Simulation summary

Crystal & Symmetry & Case & Functional & Lattice constant a [Å] & Lattice constant b [Å] & Lattice constant c [Å] & Density [g/cm³] & Mean distance to the nearest neighbour [Å] & Shortest distance from W to its first shell of neighbours [Å] \\
\hline
WCr10 & C2/m & -0.5% biaxial strain in the (010) plane & r²SCAN & 9.006 & 2.879 & 10.30 & 9.073 & 2.447 & 2.519 \\